When an O atom (bonded to 1 In, 1 Ga and 2 Zn; 3.02 Å from the defect) at an O vacancy holding one H (charge -1; as H on metal; the missing O was bonded to 1 In and 2 Ga; nearest metals Ga at 1.6 Å, In at 1.6 Å, Ga at 2.2 Å, In at 3.1 Å and Ga at 3.6 Å) in amorphous InGaZnO4 (cooled at 3 K/ps) is calculated with LAK on r2SCAN geometries (remark: such values missed their lab check; a learned potential made the glass; metals trap two of the electrons, and in HSE06 such forms are almost never as stable as charge +1), the ¹⁷O quadrupolar coupling constant C_Q is 3.32 MHz.